At the DFT (LDA) level, Cd incorporated on the Ga sublattice (site 4 of 4) in AlAs$_{5}$Ga$_{4}$ in R3m, rhombohedral (1 out of 16) (remark: doubtful: it includes the strain energy of another functional's geometry) shows a substitution energy of 1.17 eV. At the PET-OMat-S+D3(BJ) (machine-learned potential) level, Ti incorporated on the Ga sublattice in Al$_{3}$GaN$_{4}$ in Pm-3m, cubic (1 out of 4) shows a substitution energy of -2.25 eV. According to PET-MAD-S 1.6 (machine-learned potential), Ca incorporated on the La sublattice in In$_{3}$La in Pm-3m, cubic (1 out of 8) has a substitution energy of 0.88 eV. According to DFT-r2SCAN, Hf incorporated on the Ac sublattice in Ac$_{3}$In in P6$_{3}$/mmc, hexagonal (1 out of 18) has a substitution energy of 1.49 eV. According to DFT-PBE, Si substituting for As in Ag3AsS3 in R3c (1 in 4) (remark: doubtful: it includes the strain energy of another functional's geometry) has a substitution energy of 0.08 eV. According to optB88-vdW, Sb incorporated on the Te sublattice (site 1 of 5) in Hf$_{4}$Se$_{3}$Te$_{5}$ in P3m1, trigonal (1 out of 15) has a substitution energy of 1.47 eV. At the DFT-PBE level, Ga incorporated on the Zn sublattice (site 1 of 2) in MgO$_{2}$Zn in Ama2, orthorhombic (1 out of 8) shows a substitution energy of 0.12 eV. At the revPBE level, La substituting for Sr in BaSrGa3Al in P3m1 (1 in 4) (remark: doubtful: it includes the strain energy of another functional's geometry) shows a substitution energy of -0.45 eV. According to DFT-PBEsol, O substituting for N (next to 4 Ga) in Ga2AlN3 in P3m1 (under +4.5% of biaxial strain in the (0001) plane ({111} on the underlying cubic axes), 1 in 12) has a substitution energy of -1.01 eV. At the MACE-MPA-0 (machine-learned potential) level, Hg substituting for In in In3ScAl2N6 in P31m (1 in 9) shows a substitution energy of 2.63 eV. According to PET-OMat-S (machine-learned potential), As incorporated on the Ge sublattice (next to 1 Si and 3 Sn) in Ge$_{3}$Si$_{2}$Sn in P3m1, trigonal (1 out of 12) has a substitution energy of -0.11 eV. At the MACE-MPA-0 (machine-learned potential) level, O incorporated on the N sublattice (site 6 of 8) in GeN$_{8}$Si$_{3}$Zn$_{4}$ in P1, triclinic (1 out of 16) shows a substitution energy of -1.85 eV. According to vdW-DF, Mg substituting for Li (next to 1 Bi, 10 Li and 3 Sb) in Li6SbBi in R-3m (under -0.5% of biaxial strain in the (0001) plane ({111} on the underlying cubic axes), 1 in 24) (remark: doubtful) has a substitution energy of 1.40 eV. According to DFT-r2SCAN, Ge incorporated on the P sublattice in CaCuP in P6$_{3}$/mmc, hexagonal (1 out of 8) has a substitution energy of 1.47 eV. At the DFT-PBEsol level, Al incorporated on the Si sublattice in GeNi$_{4}$Si in Pmn2$_{1}$, orthorhombic (1 out of 4) shows a substitution energy of 0.12 eV. According to DFT (LDA), Pb incorporated on the Sc sublattice in AlN$_{2}$Sc in R-3m, rhombohedral (+2% biaxial strain in the (0001) plane (cubic {111}), 1 in 8 substituted) has a substitution energy of 8.05 eV. At the r²SCAN+rVV10 level, Cl incorporated on the O sublattice (site 3 of 3) in GeO$_{8}$Sn$_{3}$ in Immm, orthorhombic (1 out of 16) (remark: doubtful: it includes the strain energy of another functional's geometry) shows a substitution energy of 4.46 eV. At the SevenNet-l3i5 (machine-learned potential) level, Mo incorporated on the Fe sublattice in B$_{4}$FeNi$_{3}$ in Pm, monoclinic (1 out of 4) shows a substitution energy of 0.06 eV. At the DFT-r2SCAN level, Ga incorporated on the Cd sublattice (site 2 of 3) in Cd$_{3}$MgTe$_{4}$ in R3m, rhombohedral (1 out of 12) (remark: doubtful: it includes the strain energy of another functional's geometry) shows a substitution energy of 1.21 eV. According to r²SCAN+rVV10, Hg incorporated on the Ag sublattice in AgCCd$_{2}$Cl in Pm, monoclinic (1 out of 6) (remark: doubtful: it includes the strain energy of another functional's geometry) has a substitution energy of 0.41 eV. At the DFT-PBEsol level, O substituting for N (next to 3 Al and 1 Ga) in GaAlNP in Pm (1 in 8) shows a substitution energy of -2.30 eV. At the PET-OMat-S (machine-learned potential) level, Ag incorporated on the Li sublattice in Hg$_{3}$Li in P6$_{3}$/mmc, hexagonal (1 out of 6) shows a substitution energy of 1.18 eV. According to vdW-DF-cx, O substituting for N (next to 5 Sc) in Sc3GaN4 in Pm (1 in 16) (remark: doubtful: it includes the strain energy of another functional's geometry) has a substitution energy of -2.06 eV. At the PET-OMat-S (machine-learned potential) level, Al incorporated on the Ge sublattice in GeSiW in I4mm, tetragonal (1 out of 9) shows a substitution energy of -0.60 eV. At the PET-OMat-S (machine-learned potential) level, Ga incorporated on the Si sublattice (site 3 of 9) in C$_{2}$GeSi$_{9}$ in Pm, monoclinic (1 out of 18) shows a substitution energy of -0.13 eV. At the DFT-PBEsol level, Cl incorporated on the O sublattice in CuO in P6$_{3}$mc, hexagonal (1 out of 18) shows a substitution energy of 0.19 eV. At the r²SCAN+SOC level, Zn substituting for Si (next to 4 Co) in Co2NiSi6 in P-3m1 (1 in 24) (remark: doubtful: it includes the strain energy of another functional's geometry) shows a substitution energy of 1.19 eV. According to PET-OMAD-S (machine-learned potential), Te substituting for P in Ga2NP in P3m1 (1 in 9) has a substitution energy of 1.24 eV. According to revPBE+D3(BJ), In substituting for Si in Ge3Si3N8 in P-6 (1 in 6) (remark: doubtful: it includes the strain energy of another functional's geometry) has a substitution energy of 5.70 eV. At the SCAN level, Si incorporated on the P sublattice (next to 3 Al and 1 Ga) in AlAsGa$_{2}$P$_{2}$ in P3m1, trigonal (1 out of 8) (remark: doubtful: it includes the strain energy of another functional's geometry) shows a substitution energy of 2.50 eV. According to PET-OMAD-S (machine-learned potential), Br incorporated on the S sublattice in PdSSe in P2$_{1}$/c, monoclinic (1 out of 8) (remark: doubtful: it includes the strain energy of another functional's geometry) has a substitution energy of 0.94 eV. According to SevenNet-l3i5 (machine-learned potential), W incorporated on the Mo sublattice in MoS$_{2}$TaTe$_{2}$ in P-6m2, hexagonal (1 out of 4) (remark: doubtful: it includes the strain energy of another functional's geometry) has a substitution energy of 0.14 eV.